DFT results

Task: estimate the r²SCAN+rVV10 result for the reaction 1/2 I2(g) → I(surface) on initially bare Ir(100), after adsorbing 13.6 I per nm² (1.18 nm² cell) (remark: this method missed its lab check; a rebuilt layer, which a real surface needn't reach).
Answer: average reaction energy from zero to this coverage -1.28 eV and average reaction energy from 10.2 per nm² to this coverage -0.49 eV

Q: What does r²SCAN+rVV10 give for the reaction 1/2 H2(g) → H(surface) on initially bare Mo(100), after adsorbing 10.1 H per nm² (0.79 nm² cell) (remark: this method missed its lab check; r2SCAN+rVV10's magnetism here may be an artefact)?
A: The average reaction energy from zero to this coverage is -0.70 eV and the average reaction energy from 7.6 per nm² to this coverage is -0.66 eV.

Q: What does RPBE//r²SCAN+rVV10 give for the reaction HBr(g) → HBr(surface, split or whole) on initially clean Cu2O(111) with 4.8 adsorbed HBr molecules per nm² (surface unit cell of 1.24 nm²) (remark: not checked against measurements; a rebuilt layer, which a real surface needn't reach)?
A: The average reaction energy from zero to this coverage is -1.36 eV and the average reaction energy from 2.4 per nm² to this coverage is -1.04 eV.

Q: What does RPBE//r²SCAN+rVV10 give for the reaction H(surface) + HBr(g) → Br(surface) + H2(g) on H-terminated Ge(111) (one H per top Ge atom) with 0.8 H per nm² replaced by Br (surface unit cell of 1.25 nm²) (remark: r2SCAN+rVV10 missed its lab check on metals)?
A: The average reaction energy from zero to this coverage is -0.73 eV.